Computed values

AFQMC on cohesion (with the RPA's size correction) run on Li2SrBr4 [C2/m] finished: atomisation energy per atom calculated with AFQMC = 3.57 eV atom⁻¹, relative correlation contribution to the cohesive energy = 23.9 %